Computed values

Q: What does DFT-LDA give for Ag3TeSeS2F (Cm) (remark: doubtful: it includes the strain energy of another functional's geometry)?
A: The energy of mixing from Ag3TeS3F and Ag3TeSe3F in the R3m structure is -12.56 meV/atom.